Calculated properties

PET-OMAD-S+D3(BJ) (machine-learned potential) run on orthorhombic AgBiO2 [Pmc21, orthorhombic], -2% biaxial strain in the (001) plane (remark: doubtful: it relaxed to a cell whose proportions differ from the given one's by over 8%) finished: energy relative to the unstrained cell = 4.772 meV/atom, mean in-plane stress, positive in tension = -2.794 GPa
MACE-MPA-0 (machine-learned potential) run on BaCaTiO4 [I4mm], +0.8% biaxial strain in the (100) plane finished: energy relative to the unstrained cell = 1.018 meV/atom, mean in-plane stress, positive in tension = 1.395 GPa
Tersoff (force field) run on orthorhombic ordered Ge0.125Si0.875 [Pmm2, orthorhombic], +3% shear strain between [100] and [010] finished: energy relative to the unstrained cell = 2.033 meV/atom, shear stress = 1.067 GPa
PET-OMAD-S+D3(BJ) (machine-learned potential) run on Sc3Al2N5 [R-3m], +2.4% biaxial strain in the (0001) plane, other dimensions held finished: energy relative to the unstrained cell = 19.45 meV/atom, mean in-plane stress, positive in tension = 12.76 GPa
PET-OMAD-S (machine-learned potential) run on tetragonal ordered In0.25Ga0.25Al0.5P [P-42m, tetragonal], -2.4% uniaxial strain along [001] finished: energy relative to the unstrained cell = 2.449 meV/atom, uniaxial stress, positive in tension = -1.521 GPa
PBEsol run on orthorhombic Ga2InPSb2 [Imm2, orthorhombic], +1.6% uniaxial strain along [100] finished: energy relative to the unstrained cell = 1.632 meV/atom, uniaxial stress, positive in tension = 1.228 GPa
MACE-MPA-0 (machine-learned potential) run on rhombohedral ordered CdSn0.5Ge0.5O3 [R3, rhombohedral], +2.4% biaxial strain in the (0001) plane, other dimensions held finished: energy relative to the unstrained cell = 16.11 meV/atom, mean in-plane stress, positive in tension = 8.035 GPa
GFN1-xTB (tight binding) run on trigonal ordered In0.5Al0.5P0.5As0.5 [P3m1, trigonal], -0.8% biaxial strain in the (0001) plane finished: energy relative to the unstrained cell = 1.138 meV/atom, mean in-plane stress, positive in tension = -0.998 GPa
PBEsol run on cesium tin(IV) iodide double perovskite, -2% uniaxial strain along [001] finished: energy relative to the unstrained cell = 0.379 meV/atom, uniaxial stress, positive in tension = -0.156 GPa
PBEsol run on rhombohedral ordered Ga0.75Al0.25As [R3m, rhombohedral], -1% uniaxial strain along [1-100] finished: energy relative to the unstrained cell = 0.789 meV/atom, uniaxial stress, positive in tension = -1.112 GPa
CHGNet 0.3.0 (machine-learned potential) run on monoclinic ordered Sc0.5Al0.5N [C2/m, monoclinic], +3% biaxial strain in the (001) plane finished: energy relative to the unstrained cell = 17.59 meV/atom, mean in-plane stress, positive in tension = 8.861 GPa
MACE-MPA-0 (machine-learned potential) run on rhombohedral ordered LiTa0.5Nb0.5O3 [R-3, rhombohedral], +3% biaxial strain in the (0001) plane finished: energy relative to the unstrained cell = 14.43 meV/atom, mean in-plane stress, positive in tension = 6.641 GPa
LDA run on CaMg2Sb2 [P-3m1], -0.75% biaxial strain in the (0001) plane finished: energy relative to the unstrained cell = 1.007 meV/atom, mean in-plane stress, positive in tension = -0.811 GPa
PBE run on monoclinic ordered Sn0.25Ge0.25Si0.5O2 [P2/m, monoclinic], -2.4% biaxial strain in the (001) plane finished: energy relative to the unstrained cell = 13.73 meV/atom, mean in-plane stress, positive in tension = -9.539 GPa
rVV10 run on trigonal ordered MoSe0.5Te1.5 [P3m1, trigonal], +1% uniaxial strain along [0001] finished: energy relative to the unstrained cell = 0.372 meV/atom, uniaxial stress, positive in tension = 0.453 GPa
PBE run on MgTlH3 [Pm-3m], +2% biaxial strain in the (110) plane finished: energy relative to the unstrained cell = 2.602 meV/atom, mean in-plane stress, positive in tension = 1.703 GPa
ADP (force field) run on rhombohedral CuTa [R-3m, rhombohedral], +0.75% biaxial strain in the (0001) plane (remark: doubtful: it relaxed to a cell whose proportions differ from the given one's by over 8%) finished: energy relative to the unstrained cell = 1.114 meV/atom, mean in-plane stress, positive in tension = 1.475 GPa
Tersoff (force field) run on boron nitride, 2D form, +0.75% biaxial strain in its plane finished: energy relative to the unstrained cell = 3.374 meV/atom, mean in-plane stress, positive in tension = 2.621 N/m
PW91 run on Al2NP [P3m1], -2.4% uniaxial strain along [1-100] finished: energy relative to the unstrained cell = 3.921 meV/atom, uniaxial stress, positive in tension = -3.342 GPa
SevenNet-l3i5+D3(BJ) (machine-learned potential) run on HfSnS4 [P2/m], +1.5% biaxial strain in the (100) plane finished: energy relative to the unstrained cell = 4.282 meV/atom, mean in-plane stress, positive in tension = 2.018 GPa
MACE-MPA-0 (machine-learned potential) run on HfCoGa5 [P4/mmm], +0.5% biaxial strain in the (001) plane finished: energy relative to the unstrained cell = 0.437 meV/atom, mean in-plane stress, positive in tension = 0.865 GPa
PET-OMAD-S (machine-learned potential) run on rhombohedral Al5In2 [R-3m, rhombohedral], -1.2% uniaxial strain along [11-20] finished: energy relative to the unstrained cell = 0.235 meV/atom, uniaxial stress, positive in tension = -0.444 GPa
PBEsol run on rhombohedral C2CaCdO6 [R-3, rhombohedral], +1.5% biaxial strain in the (10-10) plane, other dimensions held finished: energy relative to the unstrained cell = 2.605 meV/atom, mean in-plane stress, positive in tension = 2.746 GPa
PBEsol run on SnGe2SeTe2 [P3m1], +1.5% biaxial strain in the (0001) plane finished: energy relative to the unstrained cell = 3.319 meV/atom, mean in-plane stress, positive in tension = 1.362 GPa